Task: estimate the WC result for a neutral phosphorus vacancy (VP) (site 2 of 5) in monoclinic ordered Ga₀.₂Al₀.₈P in Cm (30-site supercell).
Answer: calculated widest band gap in the vicinity of the Fermi level 1.012 eV and calculated electronic gap between occupied and empty levels 0.000 eV

Task: estimate the rev-vdW-DF2 result for rhombohedral Y₃TlZnAsP₃ in R3m.
Answer: CBM effective mass 0.72 m₀

Q: What does PET-OMat-S (machine-learned potential) give for rhombohedral ordered Hf₂.₅Zr₀.₅N₄ in R3̄m?
A: The bulk modulus K is 207 GPa.

Task: estimate the LDA result for a (100) slab of orthorhombic Au₃In in Pmmn (t_film = 9.4 Å).
Answer: electronic density of states near the Fermi level (within about 0.2 eV) 0.408 states/eV per atom

Task: estimate the optB86b-vdW result for a sheet of BN in P-6m2 (1 layer).
Answer: energy of cleavage 0.42 J/m^2

Task: estimate the HSEsol result for a (100) slab of orthorhombic SrBiO₂I in Cmcm (t_film = 11.7 Å).
Answer: electron affinity χ 4.25 eV

Task: estimate the MACE-MPA-0 (machine-learned potential) result for a (112̄0) slab of rhombohedral Ga₂CO in R3m (t_film = 6.6 Å).
Answer: surface energy γ 0.84 J/m^2

Q: What does GGA-PBE give for a (112̄0) slab of trigonal InGaBAs₃ in P3m1 (t_film = 5.9 Å)?
A: The calculated minimum direct band gap is 0.344 eV.